First-principles data

Task: estimate the r2SCAN+SOC result for InAu5Al (space group P4/mmm).
Answer: mean atomic volume 18.2 Å^3/atom

Q: What does DFT (PBEsol) give for LaYMn$_2$Ru$_2$P$_4$ (space group C222)?
A: The bulk modulus K is 146 GPa.

Q: What does vdW-DF2 give for V$_2$MoPd (space group P4/mmm)?
A: The mean atomic volume is 15.6 Å^3/atom.

Task: estimate the DFT (PBEsol) result for HfRh4Zn2Al (space group P4/mmm) (remark: without LO-TO splitting).
Answer: ω$_{max}$(Γ) 308 cm^-1